Calculations on substitutional Pd on the vanadium site in MgV2O4 (I4_1/amd, #141) (on 1 of 8 sublattice sites) with DFT-r2SCAN yield a unit-cell edge length a of 5.880 Å, a cell length c of 8.699 Å and an avg. dopant–NN distance (6 neighbors) of 2.274 Å.
Calculations on substitutional Co on the Rh site in LaMnRhGe2 (I-4m2, #119) (on 1 of 6 sublattice sites) with DFT-PBEsol (remark: doubtful) yield a unit-cell edge length a of 4.084 Å, a cell length c of 10.68 Å, an avg. dopant–NN distance (4 neighbors) of 2.361 Å and a lattice volume change on a per-atom basis of -0.825 %.
With rVV10, we obtain for FeCl3 (P1) a unit-cell edge length a of 3.693 Å, a cell length b of 6.850 Å and a cell length c of 9.115 Å.
With DFT-r2SCAN, we obtain for substitutional Zn on the Tl site (next to 2 At and 4 Br) in Tl4Br3At (Cmmm, #65) (on 1 of 16 sublattice sites) a unit-cell edge length a of 9.507 Å, a cell length b of 13.59 Å, a cell length c of 4.796 Å, an avg. dopant–NN distance (6 neighbors) of 3.173 Å and a lattice volume change on a per-atom basis of -1.968 %.
Calculations on ZrRuCo4 (F-43m, #216) with DFT-r2SCAN yield a unit-cell edge length a of 6.770 Å, a mass per unit volume of 9.164 g cm⁻³, a nearest-neighbor distance averaged over all atoms of 2.524 Å and a mean nearest-neighbour (NN) distance of ruthenium for a coordination number of 16 of 2.839 Å.
Calculations on substitutional Cd on the Ni site in ilmenite-type nickel titanium oxide (on 1 of 8 sublattice sites) with DFT-HSE06 (remark: not the ground state) yield a unit-cell edge length a of 5.055 Å, a cell length c of 13.90 Å, an avg. dopant–NN distance (6 neighbors) of 2.243 Å and a lattice volume change on a per-atom basis of 2.131 %.
Calculations on Ta substituting for Zr (site 1 of 2) in Zr3MoRu2Si3 (Cm) (1 in 9) with DFT-r2SCAN yield a unit-cell edge length a of 6.919 Å, a cell length b of 11.78 Å, a cell length c of 3.520 Å, an avg. dopant–NN distance (11 neighbors) of 2.832 Å and a lattice volume change on a per-atom basis of -0.942 %.
Calculations on Cd substituting for Ti (3-fold site) in Ti4AlN3 (P63/mmc) (12.5% Cd) with DFT-r2SCAN yield a unit-cell edge length a of 2.991 Å, a cell length c of 24.35 Å, an avg. dopant–NN distance (3 neighbors) of 2.798 Å and a lattice volume change on a per-atom basis of 4.768 %.
With DFT-r2SCAN, we obtain for substitutional Be on the Ga site in zinc-blende gallium(III) antimonide (F-43m, #216) (on 1 of 16 sublattice sites) a unit-cell edge length a of 6.095 Å, an avg. dopant–NN distance (4 neighbors) of 2.472 Å and a lattice volume change on a per-atom basis of -1.809 %.
Calculations on substitutional Re on the Mn site (site 1 of 2) in Ti4Mn3Rh (Pmmm, #47) (on 1 of 12 sublattice sites) with DFT-r2SCAN (remark: doubtful) yield a unit-cell edge length a of 3.030 Å, a cell length b of 4.312 Å, a cell length c of 8.513 Å, an avg. dopant–NN distance (8 neighbors) of 2.619 Å and a lattice volume change on a per-atom basis of 1.420 %.
Calculations on KLaTi2O6 (Imm2, #44) with DFT-r2SCAN yield a unit-cell edge length a of 5.523 Å, a cell length b of 7.785 Å and a cell length c of 5.536 Å.
With DFT-r2SCAN, we obtain for ZnNbF6 (P312, #149) a unit-cell edge length a of 4.958 Å, a cell length c of 4.796 Å, a mass per unit volume of 4.428 g cm⁻³, a nearest-neighbor distance averaged over all atoms of 1.990 Å and a shortest interatomic distance of 1.985 Å.
Calculations on BaTi4S8 (R-3m, #166) with DFT-r2SCAN yield a unit-cell edge length a of 6.886 Å and a cell length c of 22.85 Å.
Calculations on B substituting for Al in In7AlAs3Sb5 (P3m1) (1 in 4) with DFT-r2SCAN yield a unit-cell edge length a of 4.460 Å, a cell length c of 29.39 Å, an avg. dopant–NN distance (4 neighbors) of 2.326 Å and a lattice volume change on a per-atom basis of -0.888 %.
Calculations on Ti4FePd3 (P4/mmm) with DFT-r2SCAN yield a unit-cell edge length a of 2.861 Å, a cell length c of 14.39 Å, a mass per unit volume of 7.990 g cm⁻³, a nearest-neighbor distance averaged over all atoms of 2.670 Å and a shortest interatomic distance of 2.522 Å.
Calculations on β1-trinickel silicide with DFT-r2SCAN yield a unit-cell edge length a of 3.465 Å, a mass per unit volume of 8.153 g cm⁻³, a nearest-neighbor distance averaged over all atoms of 2.450 Å and a shortest interatomic distance of 2.450 Å. In the lab, it shows a = 3.507 Å (Cu3Au type) and a density of 7.91 g/cm³ (X-ray).
With DFT-HSE06, we obtain for MgTl2SnTe4 (I-42m, #121) a unit-cell edge length a of 8.642 Å and a cell length c of 7.210 Å.
Calculations on substitutional Er on the Al site in aluminium oxide (Pbcn, #60) (on 1 of 16 sublattice sites) with DFT-PBEsol yield a unit-cell edge length a of 7.103 Å, a cell length b of 4.858 Å, a cell length c of 5.017 Å, an avg. dopant–NN distance (6 neighbors) of 2.199 Å and a lattice volume change on a per-atom basis of 3.383 %.
With DFT-r2SCAN, we obtain for Au2Zn3 (P-3m1, #164) a unit-cell edge length a of 4.315 Å and a cell length c of 5.318 Å.
Calculations on Fr2AgBiCl6 (Fm-3m, #225) with DFT-r2SCAN yield a unit-cell edge length a of 10.86 Å.
With DFT-HSE06, we obtain for substitutional Mo on the Ga site in delafossite copper(I) gallium oxide (R-3m, #166) (Mo doping level: 14.3%) a unit-cell edge length a of 3.027 Å, a cell length c of 17.14 Å, an avg. dopant–NN distance (6 neighbors) of 2.102 Å and a lattice volume change on a per-atom basis of 2.673 %.
Calculations on TaNbC2 (P4/nmm, #129) with DFT-r2SCAN yield a unit-cell edge length a of 3.165 Å, a cell length c of 8.926 Å, a mass per unit volume of 11.06 g cm⁻³, a nearest-neighbor distance averaged over all atoms of 2.217 Å and a shortest interatomic distance of 2.203 Å.
Calculations on substitutional Cs on the Sr site in SrAgP (P6_3/mmc, #194) (on 1 of 18 sublattice sites) with DFT-r2SCAN yield a unit-cell edge length a of 4.399 Å, a cell length c of 8.471 Å, an avg. dopant–NN distance (12 neighbors) of 3.423 Å and a lattice volume change on a per-atom basis of 1.458 %.
Calculations on Cu2CdSnTe4 (I-42m, #121) with DFT-r2SCAN yield a unit-cell edge length a of 6.285 Å and a cell length c of 12.28 Å. As measured, Cu2CdSnTe4 (I-42m) has a = 6.198, c = 12.256 Å (tetragonal).